{"compound": "Mg14NiCrO16", "space_group": "Pmmm", "method": "r2SCAN+U", "maximum spin moment within an atomic sphere [μ_B]": 3.09}
{"compound": "MgIrTaO6", "space_group": "P42nm", "method": "DFT-r2SCAN", "maximum spin moment within an atomic sphere [μ_B]": 0.76, "energy of the lowest competing magnetic order relative to the lowest altermagnetic order [meV per magnetic atom]": -33}